First-principles data

formula & symmetry & measured & method & remark & E_form [eV atom⁻¹] \\
\hline
BaSrLaNbO6 & Cm & - & rev-vdW-DF2 & - & -3.27 \\
NaHSeO4 & I-4 & NaHSeO4 (phase not stated): formation enthalpy = -821.4 kJ/mol (298 K) & DFT (PBEsol) & - & -0.83 \\
scheelite-type lutetium arsenate & - & - & DFT-LDA & doubtful: it includes the strain energy of another functional's geometry & -2.72 \\
Ge11C & P3m1 & - & DFT (PBEsol) & - & 0.25 \\
La2Ni2Ga & Immm & - & SevenNet-l3i5 (machine-learned potential) & - & -0.50 \\
KHBrI & Pm & - & r2SCAN meta-GGA & - & -1.07 \\
BaIr2As2 & I4/mmm & - & rev-vdW-DF2 & - & -0.52 \\
ordered LaTlS0.5Se1.5 & P3m1 & - & vdW-DF & doubtful: it includes the strain energy of another functional's geometry & -1.62 \\
Sr3PbSe4 & P4/mmm & - & TM & - & -1.75 \\
In3GaNSb3 & Pm & - & DFT (PBEsol) & - & 0.14 \\
NbCu & P4/mmm & - & HSE06 hybrid DFT & doubtful: it includes the strain energy of another functional's geometry & 0.15 \\
ordered Sn0.2Si0.8C & I-4m2 & - & BLYP & doubtful: it includes the strain energy of another functional's geometry & 0.01 \\